DFT results

[RPBE] AlAs in F4̄3m, No. 216, (111)[112̄] shear with a fixed superimposed hydrostatic pressure of 8 GPa, other stresses relaxed to their hydrostatic values, stress and strain in excess of the hydrostatic preload: true shear stress (at 21% shear strain) = 3.82 GPa, true shear stress (at 24.5% shear strain) = 4.00 GPa, true shear stress (at 28% shear strain) = 4.04 GPa, true shear stress (at 31.5% shear strain) = 3.95 GPa
[r²SCAN+rVV10] Sb2Te3 in R-3m, tetradymite structure, in shear on (0001) along [1-100], other stresses relaxed: true shear stress (at 1.4% shear strain) = 0.22 GPa, true shear stress (at 3.5% shear strain) = 0.43 GPa, true shear stress (at 4.4% shear strain) = 0.47 GPa, true shear stress (at 5.2% shear strain) = 0.49 GPa, true shear stress (at 6.1% shear strain) = 0.47 GPa, true shear stress (at 7% shear strain) = 0.45 GPa
[RPBE] SiC in F4̄3m, No. 216, sheared along [100] on (001), cell otherwise free to relax: true shear stress (at 1.4% shear strain) = 3.30 GPa, true shear stress (at 3.5% shear strain) = 8.22 GPa, true shear stress (at 7% shear strain) = 16.3 GPa, true shear stress (at 10.5% shear strain) = 24.1 GPa, true shear stress (at 14% shear strain) = 31.5 GPa, true shear stress (at 17.5% shear strain) = 38.0 GPa
[r²SCAN] BaF₂ in Fm3̄m, No. 225, fluorite, sheared on the (001) plane in the [100] direction, all other stresses relaxed to zero (remark: past the first instability in r2SCAN): true shear stress (at 31.5% shear strain) = 7.39 GPa, true shear stress (at 35% shear strain) = 7.74 GPa, true shear stress (at 38.5% shear strain) = 7.91 GPa, true shear stress (at 42% shear strain) = 7.87 GPa, true shear stress (at 45.5% shear strain) = 7.63 GPa